Calculated properties

r2SCAN with spin–orbit coupling gives C11H6N2O [P2_1/c] a valence spin splitting of 0.00 meV, a valence spin splitting coefficient α of 0.00 eV Å, a conduction spin splitting of 0.00 meV and a conduction spin splitting coefficient α of 0.00 eV Å.
r2SCAN with spin–orbit coupling gives ScPtF7 [P2_1/c] a valence spin splitting of 0.00 meV, a valence spin splitting coefficient α of 0.00 eV Å, a conduction spin splitting of 0.00 meV and a conduction spin splitting coefficient α of 0.00 eV Å.
r2SCAN with spin–orbit coupling predicts that Sr3RaCl8 [I4/mmm] has a valence spin splitting of 0.00 meV, a valence spin splitting coefficient α of 0.00 eV Å, a conduction spin splitting of 0.00 meV and a conduction spin splitting coefficient α of 0.00 eV Å.
r2SCAN with spin–orbit coupling predicts that C7H13N3O3 [P2_1] has a valence spin splitting of 0.00 meV and a conduction spin splitting of 0.00 meV.
r2SCAN with spin–orbit coupling predicts that AgLa2SbS5 [Cmc2_1] has a valence spin splitting of 17 meV and a conduction spin splitting of 63 meV.
r2SCAN with spin–orbit coupling predicts that Ba3P2 [I-42d] has a valence spin splitting of 0.00 meV and a conduction spin splitting of 0.00 meV.
r2SCAN with spin–orbit coupling predicts that CuRbTeBr6 [C2] has a valence spin splitting of 23 meV, a valence spin splitting coefficient α of 0.11 eV Å and a conduction spin splitting of 300 meV.
r2SCAN with spin–orbit coupling predicts that SnPdNa2F8 [P-1] has a valence spin splitting of 0.00 meV, a valence spin splitting coefficient α of 0.00 eV Å, a conduction spin splitting of 0.00 meV and a conduction spin splitting coefficient α of 0.00 eV Å.